Calculated properties

With transition-state theory on optB88-vdW//r2SCAN+rVV10 (no better than guessing on published processes), we obtain for the initial uptake of Mo(C6H6)2 after the inhibitor aniline (100 Pa; a layer with a one-molecule gap in each cell wherever it stays) on uncovered W(110) vs. NH2/NH-terminated amorphous Si3N4 (4.3 and 4.3 per nm² respectively) (precursor supplied at 10 Pa) (remark: r2SCAN+rVV10 missed its lab check on sticking probabilities; first steps on ideal surfaces, not a film's selectivity; one patch of a glass that a learned potential made; the limits are for a further step that takes 1 s or no time; the slab has a lower form; this approach missed its lab check on selectivity; uptake on Si3N4 may be too low; uptake on W(110) may be too high) a lower limit of log10 of the uptake rate on W(110) over that on Si3N4 (150 °C) of 15.0, a lower limit of log10 of the uptake rate on W(110) over that on Si3N4 (250 °C) of 13.1, a lower limit of log10 of the uptake rate on W(110) over that on Si3N4 (350 °C) of 11.8, a upper limit of log10 of the uptake rate on W(110) over that on Si3N4 (150 °C) of 17.5, a upper limit of log10 of the uptake rate on W(110) over that on Si3N4 (250 °C) of 15.0 and a upper limit of log10 of the uptake rate on W(110) over that on Si3N4 (350 °C) of 13.3.